Task: estimate the DFT-r2SCAN result for W4Ag3 intermetallic (No. 42) (uniaxial strain ∥ [001]: -4.5%).
Answer: density of states within about 0.2 eV of the Fermi level 0.568 states/eV per atom, energy relative to the unstrained cell 24.10 meV/atom and uniaxial stress, positive in tension -10.22 GPa

Task: estimate the PW91 result for TiMoCo intermetallic (No. 46) (+2.4% equibiaxial strain in (100)).
Answer: density of states within about 0.2 eV of the Fermi level 1.091 states/eV per atom

Task: estimate the DFT-PBEsol result for the lanthanum bismuth iron oxide LaBiFe2O6 (No. 155) (under 5 GPa pressure).
Answer: density of states within about 0.2 eV of the Fermi level 0.587 states/eV per atom, spin polarisation near the Fermi level -59.97 % and largest spin moment on one atom 2.481 μB

Q: What does DFT-PBE give for the iron nickel telluride FeNiTe2 (No. 164)?
A: The density of states within about 0.2 eV of the Fermi level is 0.937 states/eV per atom and the mean Fermi velocity is 3.017 10⁵ m/s.

Q: What does DFT-PBEsol give for the hafnium chromium nitride HfCrN (No. 65) ([100]–[001] shear strain: +3.38%)?
A: The density of states within about 0.2 eV of the Fermi level is 0.792 states/eV per atom, the spin polarisation near the Fermi level is 11.69 % and the largest spin moment on one atom is 0.794 μB.

Q: What does DFT-PBE give for Ag2CuAl intermetallic (No. 156) (under 5 GPa pressure)?
A: The density of states within about 0.2 eV of the Fermi level is 0.203 states/eV per atom.

Task: estimate the PW91 result for L12 FePt3 (remark: not the ground state).
Answer: density of states within about 0.2 eV of the Fermi level 1.080 states/eV per atom, mean Fermi velocity 3.033 10⁵ m/s, spin polarisation near the Fermi level -38.01 % and largest spin moment on one atom 3.270 μB
As measured, it has an ordered moment of 3.3 μB (Cu3Au type, for Fe, atomically ordered, neutron diffraction).

Task: estimate the DFT-PBE result for CrB-type yttrium monosilicide (-1.2% equibiaxial strain in (100)).
Answer: density of states within about 0.2 eV of the Fermi level 0.518 states/eV per atom, mean Fermi velocity 4.405 10⁵ m/s, energy relative to the unstrained cell 3.659 meV/atom and mean in-plane stress, positive in tension -2.292 GPa

Q: What does DFT-PBE give for the hafnium titanium nitride HfTi4N5 (No. 71) (under 12 GPa pressure)?
A: The density of states within about 0.2 eV of the Fermi level is 0.393 states/eV per atom.

Task: estimate the DFT (LDA) result for zinc germanium nitride (No. 187) (remark: doubtful).
Answer: density of states within about 0.2 eV of the Fermi level 0.338 states/eV per atom

Q: What does revTPSS give for the vanadium niobium nitride VNbN2 (No. 123)?
A: The density of states within about 0.2 eV of the Fermi level is 0.643 states/eV per atom, the mean Fermi velocity is 4.523 10⁵ m/s, the spin polarisation near the Fermi level is 29.78 % and the largest spin moment on one atom is 1.181 μB.

Task: estimate the DFT-r2SCAN result for AgCuAl (Imm2) (+1% uniaxial strain along [001]).
Answer: density of states within about 0.2 eV of the Fermi level 0.218 states/eV per atom and mean Fermi velocity 11.48 10⁵ m/s

Task: estimate the DFT-r2SCAN result for Pb2RuNbO6 (P4/mmm).
Answer: density of states within about 0.2 eV of the Fermi level 0.222 states/eV per atom, spin polarisation near the Fermi level -83.87 % and largest spin moment on one atom 0.845 μB

Task: estimate the DFT-PBEsol result for the magnesium copper zinc sulfide Mg2CuZnS4 (No. 99).
Answer: density of states within about 0.2 eV of the Fermi level 0.357 states/eV per atom

Task: estimate the DFT (LDA) result for fluorite-type nickel disilicide.
Answer: density of states within about 0.2 eV of the Fermi level 0.293 states/eV per atom, mean Fermi velocity 6.702 10⁵ m/s, shear modulus (Hill average) 54.34 GPa, Young's modulus (Hill average) 146.9 GPa, elastic constant C11 206.5 GPa and elastic constant C12 143.7 GPa

Task: estimate the DFT (LDA) result for the titanium molybdenum nitride TiMoN2 (No. 164) (with the lattice vectors of HfMoN2) (remark: doubtful).
Answer: density of states within about 0.2 eV of the Fermi level 0.300 states/eV per atom

Q: What does MS2 give for Ba-122 (Ba122) (+2% equibiaxial strain in (001))?
A: The density of states within about 0.2 eV of the Fermi level is 0.571 states/eV per atom, the energy relative to the unstrained cell is 4.717 meV/atom and the mean in-plane stress, positive in tension is 2.122 GPa.

Q: What does DFT-PBE give for AsAu2Cl (No. 160) (with the lattice vectors of Au2PCl)?
A: The density of states within about 0.2 eV of the Fermi level is 0.320 states/eV per atom and the mean Fermi velocity is 5.204 10⁵ m/s.

Task: estimate the PBE+D3(BJ) result for moncheite (platinum ditelluride).
Answer: density of states within about 0.2 eV of the Fermi level 0.422 states/eV per atom, shear modulus (Hill average) 41.57 GPa, Young's modulus (Hill average) 105.0 GPa, elastic constant C11 164.7 GPa, elastic constant C12 55.56 GPa and elastic constant C13 47.29 GPa

Task: estimate the DFT-PBEsol result for Ba2Sb (I4/mmm).
Answer: density of states within about 0.2 eV of the Fermi level 0.701 states/eV per atom

Q: What does WC give for fcc Fe (Fm-3m) (remark: not the ground state)?
A: The density of states within about 0.2 eV of the Fermi level is 1.549 states/eV per atom, the mean Fermi velocity is 3.740 10⁵ m/s, the spin polarisation near the Fermi level is 4.19 % and the largest spin moment on one atom is 0.907 μB.
Experimentally, Fe (Fm-3m) has an ordered moment of 0.7 μB (γ (fcc), for Fe, approximate, metastable γ-Fe at low temperature).

Q: What does TPSS give for GeNiSiTi (No. 6) ([100] axis strained by +3%, remaining dimensions unchanged)?
A: The density of states within about 0.2 eV of the Fermi level is 0.588 states/eV per atom.

Task: estimate the DFT-PBE result for Fe2CoPd intermetallic (No. 123).
Answer: density of states within about 0.2 eV of the Fermi level 0.721 states/eV per atom, mean Fermi velocity 3.372 10⁵ m/s, spin polarisation near the Fermi level -60.03 % and largest spin moment on one atom 2.872 μB

Task: estimate the rev-vdW-DF2 result for Hf2ZrTi2N5 (Cm) (+1.2% biaxial strain in the (010) plane).
Answer: density of states within about 0.2 eV of the Fermi level 0.404 states/eV per atom

Task: estimate the DFT-PBEsol result for HfMoS2Te2 (No. 156) (-0.8% equibiaxial strain in (0001)).
Answer: density of states within about 0.2 eV of the Fermi level 0.427 states/eV per atom

Q: What does PBE+D3 give for In2SSeTe (No. 160)?
A: The density of states within about 0.2 eV of the Fermi level is 0.261 states/eV per atom.

Q: What does DFT-r2SCAN give for Ti2MnIr intermetallic (No. 123) (remark: doubtful)?
A: The density of states within about 0.2 eV of the Fermi level is 0.173 states/eV per atom and the mean Fermi velocity is 3.897 10⁵ m/s.

Task: estimate the DFT-PBEsol result for the indium gold oxide InAuO (No. 67) (under 9 GPa pressure).
Answer: density of states within about 0.2 eV of the Fermi level 0.125 states/eV per atom

Q: What does DFT-PBE give for NiAg2Cu4 intermetallic (No. 107) (under 16 GPa pressure)?
A: The density of states within about 0.2 eV of the Fermi level is 0.325 states/eV per atom.

Task: estimate the DFT-PBEsol result for ruthenium nitride (No. 189).
Answer: density of states within about 0.2 eV of the Fermi level 0.927 states/eV per atom

Task: estimate the optB88-vdW result for the hafnium manganese boride HfMnB (No. 189).
Answer: density of states within about 0.2 eV of the Fermi level 0.628 states/eV per atom, spin polarisation near the Fermi level -24.84 % and largest spin moment on one atom 1.523 μB

Task: estimate the r2SCAN+D3(BJ) result for Al2PSb (No. 123) (under 6 GPa pressure).
Answer: density of states within about 0.2 eV of the Fermi level 0.426 states/eV per atom